Within r²SCAN+rVV10 shifted to the HSE06 gap, Np$_{2}$Tl$_{3}$NaTe$_{6}$ (C2/m) is found to have a calculated E$_{onset}$ − E$_{g}$ of 0.23 eV, a threshold energy for direct absorption of 10 per micrometer of 1.55 eV, a coefficient of direct absorption for 589 nm light of 20 per μm and a maximum theoretical PV efficiency for a 0.5-micrometer-thick absorber (direct absorption only) of 26.0 %. Within r²SCAN+rVV10, PdF$_{5}$ (C2/c) is found to have a shear modulus μ of 17.2 GPa, an E of 43.2 GPa, a Poisson's ratio (μ) of 0.25, a mass density of 4.61 g/cc, a bulk modulus −V(∂P/∂V) of 24.6 GPa and an A^U of 2.0. WCr$_{2}$CuO$_{8}$ (Cmmm) was studied in DFT (r2SCAN), where its magnetic Curie temperature equals 455 K, its T$_{MFA}$ equals 862 K, its Weiss constant θ equals 862 K and its spin-wave bandwidth equals 503 meV. Within r²SCAN+U, TiMnO$_{4}$ (P2$_{1}$/c) is found to have a magnetization M of 0.00 μB/atom.